Relaxed structures from a DFT study of CoI2 adsorbed on Co/Si-terminated CoSi2(110)

They can include metastable forms and reference structures, such as a clean host or a free molecule. Learned potentials proposed many of the starting structures, and made any amorphous part.

A slab (Co31I2Si60), relaxed in rev-vdW-DF2 with the first 54 atoms held:
93
Lattice="11.3475 0 0 -3.7825 10.6985 0 0 0 22.5" pbc="T T F"
Co 0 0 6
Si 6.935 0.446 6
Si 9.456 1.337 6
Co 5.043 1.783 6
Si 0.63 2.229 6
Si 3.152 3.12 6
Co -1.261 3.566 6
Si 5.674 4.012 6
Si 8.195 4.904 6
Co 3.783 5.349 6
Si -0.63 5.795 6
Si 1.891 6.687 6
Co -2.522 7.132 6
Si 4.413 7.578 6
Si 6.935 8.47 6
Co 2.522 8.915 6
Si -1.891 9.361 6
Si 0.63 10.253 6
Si 1.261 0.446 7.891
Co 8.195 0.892 7.891
Si 3.783 1.337 7.891
Si 6.304 2.229 7.891
Co 1.891 2.675 7.891
Si 8.826 3.12 7.891
Si 0 4.012 7.891
Co 6.935 4.458 7.891
Si 2.522 4.904 7.891
Si 5.043 5.795 7.891
Co 0.63 6.241 7.891
Si 7.565 6.687 7.891
Si -1.261 7.578 7.891
Co 5.674 8.024 7.891
Si 1.261 8.47 7.891
Si 3.782 9.361 7.891
Co -0.63 9.807 7.891
Si 6.304 10.253 7.891
Co 0 0 9.783
Si 6.935 0.446 9.783
Si 9.456 1.337 9.783
Co 5.043 1.783 9.783
Si 0.63 2.229 9.783
Si 3.152 3.12 9.783
Co -1.261 3.566 9.783
Si 5.674 4.012 9.783
Si 8.195 4.904 9.783
Co 3.783 5.349 9.783
Si -0.63 5.795 9.783
Si 1.891 6.687 9.783
Co -2.522 7.132 9.783
Si 4.413 7.578 9.783
Si 6.935 8.47 9.783
Co 2.522 8.915 9.783
Si -1.891 9.361 9.783
Si 0.63 10.253 9.783
Co 8.205 0.888 11.614
Co 1.881 2.679 11.631
Co 6.943 4.468 11.62
Co -0.638 9.796 11.647
Si 1.243 0.447 11.702
Si 3.785 1.343 11.657
Si 6.306 2.228 11.659
Si 8.839 3.121 11.703
Si -0.017 4.009 11.707
Si 2.565 4.895 11.72
Si 5.02 5.769 11.72
Co 0.65 6.244 11.681
Si 7.571 6.697 11.704
Si -1.273 7.564 11.703
Co 5.653 8.019 11.66
Si 1.288 8.496 11.715
Si 3.745 9.37 11.722
Si 6.316 10.252 11.707
Si 6.949 0.511 13.525
Co 5.05 1.788 13.513
Si 0.657 2.244 13.545
Si 3.168 3.068 13.51
Si 5.715 3.971 13.514
Si 8.162 4.881 13.548
Si 1.839 6.663 13.527
Si -1.908 9.364 13.524
Si 0.635 10.31 13.489
Co 11.337 0.016 13.58
Si 9.397 1.313 13.559
Co 10.082 3.548 13.581
Si -0.66 5.776 13.553
Co 8.819 7.127 13.576
Si 4.503 7.612 13.553
Si 6.93 8.477 13.575
Co 3.81 5.304 13.662
Co 2.509 8.964 13.659
Co 3.149 7.131 15.203
I 3.879 5.072 16.297
I 2.378 9.179 16.293

A slab (Co31I2Si60), relaxed in rev-vdW-DF2 with the first 54 atoms held:
93
Lattice="11.3475 0 0 -3.7825 10.6985 0 0 0 22.5" pbc="T T F"
Co 0 0 6
Si 6.935 0.446 6
Si 9.456 1.337 6
Co 5.043 1.783 6
Si 0.63 2.229 6
Si 3.152 3.12 6
Co -1.261 3.566 6
Si 5.674 4.012 6
Si 8.195 4.904 6
Co 3.783 5.349 6
Si -0.63 5.795 6
Si 1.891 6.687 6
Co -2.522 7.132 6
Si 4.413 7.578 6
Si 6.935 8.47 6
Co 2.522 8.915 6
Si -1.891 9.361 6
Si 0.63 10.253 6
Si 1.261 0.446 7.891
Co 8.195 0.892 7.891
Si 3.783 1.337 7.891
Si 6.304 2.229 7.891
Co 1.891 2.675 7.891
Si 8.826 3.12 7.891
Si 0 4.012 7.891
Co 6.935 4.458 7.891
Si 2.522 4.904 7.891
Si 5.043 5.795 7.891
Co 0.63 6.241 7.891
Si 7.565 6.687 7.891
Si -1.261 7.578 7.891
Co 5.674 8.024 7.891
Si 1.261 8.47 7.891
Si 3.782 9.361 7.891
Co -0.63 9.807 7.891
Si 6.304 10.253 7.891
Co 0 0 9.783
Si 6.935 0.446 9.783
Si 9.456 1.337 9.783
Co 5.043 1.783 9.783
Si 0.63 2.229 9.783
Si 3.152 3.12 9.783
Co -1.261 3.566 9.783
Si 5.674 4.012 9.783
Si 8.195 4.904 9.783
Co 3.783 5.349 9.783
Si -0.63 5.795 9.783
Si 1.891 6.687 9.783
Co -2.522 7.132 9.783
Si 4.413 7.578 9.783
Si 6.935 8.47 9.783
Co 2.522 8.915 9.783
Si -1.891 9.361 9.783
Si 0.63 10.253 9.783
Co 1.885 2.641 11.625
Co 6.92 4.509 11.577
Co 0.634 6.165 11.618
Co -0.589 9.799 11.622
Si 1.282 0.411 11.684
Si 3.825 1.351 11.749
Si 6.261 2.276 11.691
Si 8.824 3.172 11.683
Si 2.549 4.86 11.702
Si 5.018 5.793 11.686
Si 7.587 6.707 11.684
Si -1.244 7.555 11.69
Co 5.665 8.034 11.673
Si 1.267 8.406 11.678
Si 3.769 9.362 11.686
Si 6.309 10.258 11.684
Co 8.159 0.971 11.777
Si -0.046 3.945 11.759
Si -0.572 5.77 13.541
Si 4.358 7.508 13.502
Si 7.01 8.455 13.494
Co 2.49 8.819 13.55
Si 0.622 10.212 13.548
Si 6.881 0.263 13.574
Si 9.601 1.211 13.577
Si 0.688 2.199 13.586
Si 3.048 3.062 13.591
Si 5.793 4.1 13.566
Si 8.088 4.909 13.556
Co 3.806 5.26 13.581
Si 1.873 6.581 13.559
Co -2.479 7.082 13.566
Si -1.81 9.316 13.556
Co -3.707 10.643 13.552
Co 5.1 1.871 13.652
Co 9.974 3.551 13.65
Co 7.716 2.223 14.324
I 5.866 1.84 16.138
I 9.391 3.099 16.142

A slab (Co31I2Si60), relaxed in rev-vdW-DF2 with the first 54 atoms held:
93
Lattice="11.3475 0 0 -3.7825 10.6985 0 0 0 22.5" pbc="T T F"
Co 0 0 6
Si 6.935 0.446 6
Si 9.456 1.337 6
Co 5.043 1.783 6
Si 0.63 2.229 6
Si 3.152 3.12 6
Co -1.261 3.566 6
Si 5.674 4.012 6
Si 8.195 4.904 6
Co 3.783 5.349 6
Si -0.63 5.795 6
Si 1.891 6.687 6
Co -2.522 7.132 6
Si 4.413 7.578 6
Si 6.935 8.47 6
Co 2.522 8.915 6
Si -1.891 9.361 6
Si 0.63 10.253 6
Si 1.261 0.446 7.891
Co 8.195 0.892 7.891
Si 3.783 1.337 7.891
Si 6.304 2.229 7.891
Co 1.891 2.675 7.891
Si 8.826 3.12 7.891
Si 0 4.012 7.891
Co 6.935 4.458 7.891
Si 2.522 4.904 7.891
Si 5.043 5.795 7.891
Co 0.63 6.241 7.891
Si 7.565 6.687 7.891
Si -1.261 7.578 7.891
Co 5.674 8.024 7.891
Si 1.261 8.47 7.891
Si 3.782 9.361 7.891
Co -0.63 9.807 7.891
Si 6.304 10.253 7.891
Co 0 0 9.783
Si 6.935 0.446 9.783
Si 9.456 1.337 9.783
Co 5.043 1.783 9.783
Si 0.63 2.229 9.783
Si 3.152 3.12 9.783
Co -1.261 3.566 9.783
Si 5.674 4.012 9.783
Si 8.195 4.904 9.783
Co 3.783 5.349 9.783
Si -0.63 5.795 9.783
Si 1.891 6.687 9.783
Co -2.522 7.132 9.783
Si 4.413 7.578 9.783
Si 6.935 8.47 9.783
Co 2.522 8.915 9.783
Si -1.891 9.361 9.783
Si 0.63 10.253 9.783
Co 1.883 2.665 11.614
Co 6.944 4.453 11.636
Co 0.62 6.244 11.611
Si 1.256 0.436 11.704
Co 8.176 0.888 11.686
Si 3.805 1.363 11.72
Si 6.26 2.238 11.718
Si 8.844 3.124 11.706
Si -0.012 4.012 11.703
Si 2.518 4.904 11.659
Si 5.04 5.788 11.656
Si 7.584 6.686 11.701
Si -1.271 7.58 11.707
Co 5.681 8.035 11.655
Si 1.297 8.46 11.722
Si 3.755 9.335 11.714
Co -0.609 9.812 11.656
Si 6.318 10.268 11.702
Si 6.975 0.466 13.518
Si 9.495 1.36 13.546
Si 3.102 3.158 13.518
Si 5.649 4.061 13.506
Si 8.179 4.892 13.54
Co 3.772 5.343 13.512
Si 1.87 6.62 13.528
Si 4.394 7.515 13.482
Si 6.965 8.473 13.517
Co 0.011 0.008 13.577
Si 0.674 2.255 13.554
Co -1.253 3.584 13.581
Si -0.567 5.821 13.562
Co -2.509 7.119 13.58
Si -1.879 9.357 13.58
Si 0.532 10.216 13.559
Co 5.014 1.828 13.661
Co 2.531 8.867 13.658
Co 5.681 0.003 15.203
I 4.96 2.066 16.296
I 2.694 8.663 16.292

A slab (Co31I2Si60), relaxed in rev-vdW-DF2 with the first 54 atoms held:
93
Lattice="11.3475 0 0 -3.7825 10.6985 0 0 0 22.5" pbc="T T F"
Co 0 0 6
Si 6.935 0.446 6
Si 9.456 1.337 6
Co 5.043 1.783 6
Si 0.63 2.229 6
Si 3.152 3.12 6
Co -1.261 3.566 6
Si 5.674 4.012 6
Si 8.195 4.904 6
Co 3.783 5.349 6
Si -0.63 5.795 6
Si 1.891 6.687 6
Co -2.522 7.132 6
Si 4.413 7.578 6
Si 6.935 8.47 6
Co 2.522 8.915 6
Si -1.891 9.361 6
Si 0.63 10.253 6
Si 1.261 0.446 7.891
Co 8.195 0.892 7.891
Si 3.783 1.337 7.891
Si 6.304 2.229 7.891
Co 1.891 2.675 7.891
Si 8.826 3.12 7.891
Si 0 4.012 7.891
Co 6.935 4.458 7.891
Si 2.522 4.904 7.891
Si 5.043 5.795 7.891
Co 0.63 6.241 7.891
Si 7.565 6.687 7.891
Si -1.261 7.578 7.891
Co 5.674 8.024 7.891
Si 1.261 8.47 7.891
Si 3.782 9.361 7.891
Co -0.63 9.807 7.891
Si 6.304 10.253 7.891
Co 0 0 9.783
Si 6.935 0.446 9.783
Si 9.456 1.337 9.783
Co 5.043 1.783 9.783
Si 0.63 2.229 9.783
Si 3.152 3.12 9.783
Co -1.261 3.566 9.783
Si 5.674 4.012 9.783
Si 8.195 4.904 9.783
Co 3.783 5.349 9.783
Si -0.63 5.795 9.783
Si 1.891 6.687 9.783
Co -2.522 7.132 9.783
Si 4.413 7.578 9.783
Si 6.935 8.47 9.783
Co 2.522 8.915 9.783
Si -1.891 9.361 9.783
Si 0.63 10.253 9.783
Co 8.195 0.892 11.634
Co 1.897 2.687 11.61
Co 0.63 6.241 11.648
Co -0.636 9.796 11.61
Si 1.248 0.451 11.699
Si 3.794 1.331 11.698
Si 8.851 3.106 11.701
Si -0.001 4.008 11.677
Co 6.919 4.423 11.686
Si 2.526 4.909 11.675
Si 5.038 5.807 11.685
Si 7.57 6.675 11.685
Si -1.265 7.573 11.675
Co 5.69 8.058 11.686
Si 1.262 8.473 11.677
Si 3.758 9.376 11.701
Si 6.258 2.175 11.762
Si 6.35 10.307 11.763
Si 5.606 3.976 13.5
Si 8.266 4.912 13.504
Si -0.638 5.772 13.521
Si 1.899 6.71 13.521
Si 4.343 7.569 13.504
Si 7.002 8.507 13.5
Si 7.011 0.457 13.598
Si 9.378 1.325 13.599
Si 0.747 2.302 13.584
Si 3.074 3.1 13.574
Co -1.216 3.526 13.567
Co 3.766 5.33 13.556
Co -2.506 7.151 13.555
Co 2.477 8.954 13.567
Si -1.812 9.382 13.576
Si 0.515 10.18 13.584
Co 0.091 0.076 13.7
Co 4.951 1.709 13.699
Co 2.522 0.894 14.626
I 0.66 0.214 16.247
I 4.387 1.573 16.246

A slab (Co31I2Si60), relaxed in rev-vdW-DF2 with the first 54 atoms held:
93
Lattice="11.3475 0 0 -3.7825 10.6985 0 0 0 22.5" pbc="T T F"
Co 0 0 6
Si 6.935 0.446 6
Si 9.456 1.337 6
Co 5.043 1.783 6
Si 0.63 2.229 6
Si 3.152 3.12 6
Co -1.261 3.566 6
Si 5.674 4.012 6
Si 8.195 4.904 6
Co 3.783 5.349 6
Si -0.63 5.795 6
Si 1.891 6.687 6
Co -2.522 7.132 6
Si 4.413 7.578 6
Si 6.935 8.47 6
Co 2.522 8.915 6
Si -1.891 9.361 6
Si 0.63 10.253 6
Si 1.261 0.446 7.891
Co 8.195 0.892 7.891
Si 3.783 1.337 7.891
Si 6.304 2.229 7.891
Co 1.891 2.675 7.891
Si 8.826 3.12 7.891
Si 0 4.012 7.891
Co 6.935 4.458 7.891
Si 2.522 4.904 7.891
Si 5.043 5.795 7.891
Co 0.63 6.241 7.891
Si 7.565 6.687 7.891
Si -1.261 7.578 7.891
Co 5.674 8.024 7.891
Si 1.261 8.47 7.891
Si 3.782 9.361 7.891
Co -0.63 9.807 7.891
Si 6.304 10.253 7.891
Co 0 0 9.783
Si 6.935 0.446 9.783
Si 9.456 1.337 9.783
Co 5.043 1.783 9.783
Si 0.63 2.229 9.783
Si 3.152 3.12 9.783
Co -1.261 3.566 9.783
Si 5.674 4.012 9.783
Si 8.195 4.904 9.783
Co 3.783 5.349 9.783
Si -0.63 5.795 9.783
Si 1.891 6.687 9.783
Co -2.522 7.132 9.783
Si 4.413 7.578 9.783
Si 6.935 8.47 9.783
Co 2.522 8.915 9.783
Si -1.891 9.361 9.783
Si 0.63 10.253 9.783
Co 8.202 0.903 11.609
Co 6.934 4.457 11.646
Co 5.666 8.013 11.611
Co -0.631 9.804 11.632
Si 3.809 1.32 11.703
Si 6.303 2.224 11.677
Co 1.877 2.637 11.686
Si 8.831 3.126 11.675
Si -0.003 4.021 11.685
Si 2.527 4.89 11.685
Si 5.038 5.789 11.676
Co 0.647 6.274 11.688
Si 7.566 6.689 11.677
Si -1.286 7.591 11.702
Si 3.769 9.368 11.698
Si 6.317 10.247 11.698
Si 1.216 0.39 11.763
Si 1.306 8.523 11.762
Si 0.567 2.192 13.503
Si 3.228 3.128 13.502
Si 5.671 3.987 13.524
Si 8.199 4.922 13.524
Si -0.706 5.782 13.501
Si 1.961 6.722 13.502
Si 7.055 0.517 13.583
Si 9.376 1.314 13.577
Co 5.09 1.74 13.569
Co 10.072 3.544 13.555
Co 3.8 5.367 13.556
Co 8.78 7.168 13.568
Si 4.492 7.597 13.578
Si 6.82 8.396 13.583
Si -1.814 9.371 13.6
Si 0.549 10.236 13.6
Co 2.614 8.99 13.698
Co 7.472 10.625 13.698
Co 5.046 9.801 14.628
I 3.178 9.126 16.247
I 6.915 10.47 16.247
